Simulation summary

- yttrium platinum selenide (Y6PtSe4) [No. 63]: r2SCAN meta-GGA volume 24.9 A^3/atom
- SrMoAsO6 [No. 149]: r2SCAN+U magnetic moment per atom 0.00 Bohr magnetons per atom
- HfIr2Al3 [Pmc21]: r2SCAN meta-GGA hafnium 5d occupation number per atom 3.0, Hf 5d-band center vs. E_F (occupied states) -3.12 eV, iridium 5d occupation number per atom 8.1, Ir 5d-band center vs. E_F (occupied states) -3.51 eV, aluminum 3p occupation number per atom 2.2, Al 3p-band center vs. E_F (occupied states) -4.20 eV
- francium rubidium iron fluoride (Fr2RbFeF6) [No. 225]: r2SCAN+U calculated E_g (direct) 4.93 eV, calculated E_gap with SO coupling 3.93 eV
- Sc5RhPt4 [P4/mmm]: r2SCAN meta-GGA width of the photon-energy range with hyperbolic dispersion 0.00 eV, average interband dielectric loss factor ε″ over the 800–2500 nm band 17
- intermetallic BaIn11 [No. 141]: r2SCAN meta-GGA Ba 5d partial density of states at the Fermi level per eV per Ba atom 0.46, In 5s partial density of states at the Fermi level per eV per In atom 0.13, In 5p partial density of states at the Fermi level per eV per In atom 0.29
- Ca3PN [No. 62]: r2SCAN meta-GGA zz component of the P electric-field-gradient tensor in its principal axis system 1.27 ×10²¹ V/m², asymmetry parameter η of the P EFG tensor 0.97, zz component of the N electric-field-gradient tensor in its principal axis system -0.53 ×10²¹ V/m², asymmetry parameter η of the N EFG tensor 0.93, absolute value of the nuclear quadrupole coupling constant of nitrogen 0.261 MHz, frequency of the uppermost N NQR line 0.257 MHz
- Pr3Ni4Ge4 [Immm]: r2SCAN meta-GGA L* value 76, color coordinate a* 3, color parameter b* 7, C* 8
- intermetallic Ni8RhPt2 [No. 12]: r2SCAN meta-GGA Ni–Ni nearest-neighbor distance 2.44 Å, nearest-neighbour Ni–Pt distance 2.52 Å, nearest-neighbour Ni–Rh distance 2.52 Å
- sodium calcium ruthenium oxide (NaCa3RuO6) [No. 167]: r2SCAN meta-GGA ruthenium 4d occupation number per atom 5.6, occupied Ru 4d band centre relative to the VBM -4.12 eV, oxygen 2p occupation number per atom 5.2, occupied O 2p band centre relative to the VBM -2.36 eV
- intermetallic Sr2Pd3PtBi4 [No. 115]: r2SCAN+rVV10 free-carrier plasma energy without interband screening 3.94 eV, smallest eigenvalue of the unscreened plasma frequency tensor 1.85 eV, lowest-energy plasmon 10.93 eV, localised surface plasmon Q factor (−ε_1/ε_2) for 633 nm light 0.52, solar absorptance at zero transmittance 41 %, visible light transmission (VLT) through a 10 nm film 45 %
- Ca6Pd2Au [Immm]: r2SCAN meta-GGA volume 28.4 A^3/atom
- Cu2Au [Pnma]: r2SCAN meta-GGA copper 3d occupation number per atom 9.8, Cu 3d-band center vs. E_F (occupied states) -2.65 eV, gold 5d occupation number per atom 9.7, Au 5d-band center vs. E_F (occupied states) -5.04 eV
- intermetallic Sc8Ru2Au [No. 44]: r2SCAN meta-GGA nearest-neighbour Sc–Ru distance 2.57 Å, nearest-neighbour Sc–Au distance 2.68 Å
- intermetallic Sr2Cu2Zn3 [No. 12]: r2SCAN meta-GGA Sr 4d partial density of states at the Fermi level per eV per Sr atom 0.81, Cu 3d partial density of states at the Fermi level per eV per Cu atom 0.082, Zn 3d partial density of states at the Fermi level per eV per Zn atom 0.008
- titanium niobium antimonide (Ti2NbSb) [No. 123]: r2SCAN meta-GGA elastic constant C11 210 GPa, elastic constant C12 103 GPa, elastic constant C13 79.6 GPa, elastic constant C33 283 GPa, elastic constant C44 74.1 GPa, elastic constant C66 74.9 GPa